First-principles data

With HSE06 (relaxed in HSE06), we obtain for O_i in amorphous InGaZnO4 generated with a cooling rate of 3 K/ps (at a site where it rests at charge 0 as a peroxide ion, with O bonded to In at 2.19 Å, In at 2.22 Å, Zn at 2.26 Å, and O bonded to Ga at 2.10 Å, Zn at 2.11 Å) (remark: a learned potential made the glass; not checked against measurements, and a related check on crystals missed; the RPA puts such levels lower in energy; one site in one model) a transition level below conduction band (0/-2) of 1.08 eV.